[PBE] PdTeSe (space group P3m1, no. 156): N(E) within ~0.4 eV of EF = 0.437 states/eV per atom
[r2SCAN] ReO3-type WO3, point defect Vac_O^×, 32-atom host supercell, W-rich regime (remark: doubtful: it includes the strain energy of another functional's geometry): formation energy = 0.64 eV
[PBE] TaRe2 (space group I4/mmm), (110) surface, 6.7 Å film: N(E) within ~0.2 eV of EF = 0.927 states/eV per atom
[PBE+D3(BJ)] 2H-MoSe2 (space group P63/mmc, no. 194), point defect Se_i^×, 24 atoms per supercell: computed HOMO-LUMO energy gap ΔEHL = 0.000 eV